According to r²SCAN, an O atom (bonded to 1 In and 3 Zn; 3.88 Å from the defect) at interstitial H (charge +1; as a hydroxyl; nearest metals Ga at 2.5 Å, Zn at 2.5 Å, Zn at 2.6 Å, Zn at 2.7 Å and In at 2.8 Å) in amorphous oxide with a metal composition of In:Ga:Zn = 1:1:4 (remark: such values missed their lab check; a learned potential made the glass) has a quadrupole coupling C_Q of ¹⁷O of 2.88 MHz and a field-gradient asymmetry η of 0.79.
At the RPBE-D3//r2SCAN+rVV10 level, MeSO3H adsorbed on α-cristobalite SiO2(101) with 4.9 single silanols per nm² (molecular adsorption, coverage 0.61 nm⁻²) (remark: the same calculation in r2SCAN+rVV10 missed its lab check) shows an adsorption energy (negative if bound) of -0.83 eV.
At the HSE06 + Boltzmann transport with a constant relaxation time level, Nb$_{2}$CAs MAX phase (at the r2SCAN equilibrium geometry) (remark: the same calculation in r2SCAN missed its lab check on Hall coefficients for a constant mean free path) shows an ordinary weak-field Hall coefficient at 295 K (negative if electron-like) (field along a) of -1.29 ×10⁻¹⁰ m³/C, an ordinary weak-field Hall coefficient at 295 K (negative if electron-like) (field along c) of -1.40 ×10⁻¹⁰ m³/C and an ordinary weak-field Hall coefficient at 295 K (negative if electron-like) (averaged over directions) of -1.33 ×10⁻¹⁰ m³/C.
At the RPBE//rev-vdW-DF2 level, CHCHCHC adsorbed on Pt(111) (remark: the same calculation in rev-vdW-DF2 missed its lab check) shows a formation energy (against CH4(g) and H2(g)) of 5.52 eV.
According to r2SCAN+rVV10, the reaction O-HfBr3* + H2O → O-HfBr2(OH)* + HBr (co-reactant's ligand exchange; following O-H* + HfBr4 → O-HfBr3* + HBr; the grafted Hf is bonded to two O and one OH of the surface) on hydroxylated m-HfO$_{2}$($\bar{1}$11) (2.3 terminal OH nm⁻², 2.3 bridging OH nm⁻²) (in-plane supercell area 1.31 nm²) (remark: this method missed its lab check on barriers; a higher saddle may lie on the way; a lower path may exist; other bonds change too; the barrier may be largely the molecule's release from another site) has an activation barrier (from the adsorbed state) of 1.65 eV, a transition-state energy (relative to the separated reactants) of -0.09 eV, a reverse barrier (from an intermediate) of 0.66 eV and an overall barrier (largest rise from any state to a later one, desorption included) of 1.95 eV.
At the HSE06 on r2SCAN geometries level, an In atom (bonded to 5 O; 2.73 Å from the defect) at interstitial H (charge -1; as H on metal; nearest metals Zn at 1.6 Å, Zn at 1.8 Å, In at 2.7 Å, In at 2.7 Å and Zn at 3.2 Å) in non-crystalline InGaZnO$_{4}$ (remark: such values missed their lab check, which had only other elements; a learned potential made the glass; usually not the lowest form at this charge; includes a lasting rearrangement of the glass) shows a quadrupole coupling C_Q of ¹¹⁵In of 275 MHz.
According to rev-vdW-DF2, Ru(10$\bar{1}$5) with adsorbed CO has a zero-point energy change on adsorption of 0.04 eV, a net Bader charge on the adsorbate of -0.82 e, a work function change on adsorption (one adsorbate per 1.35 nm²) of 0.08 eV and a highest harmonic wavenumber of the adsorbate of 1131 cm-1.
At the transition-state theory on optB88-vdW//r2SCAN+rVV10 level, bis(dimethylamino)dimethylsilane adsorbed on clean tungsten (110) surface (in-plane cell area 1.13 nm²) (remark: not checked against measurements) shows a Arrhenius activation energy of molecular desorption (250 °C) of 1.54 eV, a log10 of the rate constant of molecular desorption in s⁻¹ (150 °C) of 2.5, a log10 of the rate constant of molecular desorption in s⁻¹ (250 °C) of 6.1, a log10 of the rate constant of molecular desorption in s⁻¹ (350 °C) of 8.4 and a log10 of the rate constant of molecular desorption in s⁻¹ (450 °C) of 10.1.